| formula | symmetry | system | theory | energy relative to the unstrained cell [meV/atom] | mean in-plane stress, positive in tension [GPa] |
|---|---|---|---|---|---|
| BaCa2Ti3O9 | Cmmm | +1% biaxial strain in the (100) plane | PBEsol | 2.367 | 3.489 |